DFT results

Formula	Case	Functional	Wiberg bond order (WBO) of the germanium–oxygen bond to the leaving group	Central Ge atomic charge (IAO) [e]	Partial charge on the leaving oxygen from intrinsic atomic orbital analysis [e]
fourth transition state in the aqueous cleavage of the Ge-O bond of Ge(OH)3-OSiH3 (a cluster model of SiGe's oxide) by acid hydrolysis with H3O⁺	4 further explicit waters, etchant at 1 mol/L, associative path; at this point: Ge-O breaks	ωB97M-V/SMD//B3LYP-D4	0.17	1.76	-0.88
the third transition state in the aqueous cleavage of the Ge-O bond of Ge(OH)3-OH by water	3 further explicit waters, in pure water, associative path; at this point: 2 H transfers	ωB97M-V/SMD//B3LYP-D4	0.54	1.71	-0.84
the second transition state in the aqueous cleavage of the Ge-O bond of Ge(OH)F2-OSiH3 (a cluster model of SiGe's oxide) by OH⁻	3 further explicit waters, etchant at 1 mol/L, associative path; at this point: 2 H transfers	ωB97M-V/SMD//B3LYP-D4	0.70	1.79	-0.99